With r2SCAN, we obtain for Mo9Ge in P-1 a formation energy per atom of 0.00 eV/atom.

With r2SCAN+U, we obtain for SrCr₂ReO₆ in R-3 a formation energy per atom of -2.33 eV/atom.

Calculations on TeSe₂ in P-3m1 (NSP calculation) with r2SCAN+rVV10 yield a formation energy per atom of 0.00 eV/atom.

Calculations on Al₄SiO₈ in P2₁/c with HSE06 yield a formation energy per atom of -3.00 eV/atom.